Crystal; Case; Theory; Remark; Result
HfO₂ layer on the (110) surface of GaAs; mean line of the regular Ga atoms inside the GaAs in a stack; r2SCAN ΔSCF on HSE06 geometries; one small model of the interface; Ga 2p BE shift with respect to GaCl₃ vapour (energy zero: GaAs valence band maximum for the solid, vacuum level for the vapour) -9.39 eV
As-terminated In₀.₅Ga₀.₅As(001) capped with Al₂O₃; mean line of the regular Ga atoms inside the In0.5Ga0.5As in a stack; PBEsol ΔSCF on HSE06 geometries; "one small model of the interface; the alloy is an ordered stand-in"; Ga 2p BE shift with respect to GaCl₃ vapour (energy zero: In₀.₅Ga₀.₅As valence band maximum for the solid, vacuum level for the vapour) -9.07 eV
pseudomorphic In0.5Ga0.5P on GaAs(001); mean line of the regular Ga atoms inside the In0.5Ga0.5P in a stack; PBEsol ΔSCF on HSE06 geometries; "one small model of the interface; the alloy is an ordered stand-in; includes this model's interface dipole"; Ga 2p BE shift with respect to GaCl₃ vapour (energy zero: GaAs valence band maximum for the solid, vacuum level for the vapour) -9.00 eV
amorphous-SiO₂/β-Ga₂O₃(010) stack; mean line of the regular Ga atoms inside the β-Ga2O3 in a stack; HSE06 ΔSCF; one small model of the interface; difference of the Ga 2p binding energy from that of gaseous GaCl3 (the solid's counted from the valence band maximum of β-Ga2O3, and the gas's from the vacuum level) -11.57 eV
amorphous HfO2 on amorphous In3GaZn2O8; mean line of the regular Ga atoms inside the amorphous In3GaZn2O8 in a stack; r2SCAN ΔSCF on HSE06 geometries; one small model of the interface; solid-minus-gas difference in gallium 2p binding energy, taken from the top of the valence band of amorphous In₃GaZn₂O₈ for the solid and from the vacuum level for GaCl₃ gas -10.46 eV
HfO2 on GaN(0001); mean line of the regular Ga atoms inside the GaN in a stack; r2SCAN ΔSCF on HSE06 geometries; one small model of the interface; Ga 2p BE shift with respect to GaCl₃ vapour (energy zero: GaN valence band maximum for the solid, vacuum level for the vapour) -10.54 eV